Simulation summary

With r2SCAN, we obtain for La₄NiRh (P2₁/m, No. 11) an interband imaginary permittivity ε″ at 3 eV of 12 and an interband imaginary permittivity ε″ at 5 eV of 6.1. Calculations on TaNi₃Se₄ (P-43m, No. 215) with r2SCAN yield an interband imaginary permittivity ε″ at 3 eV of 7.9 and an interband imaginary permittivity ε″ at 5 eV of 2.0.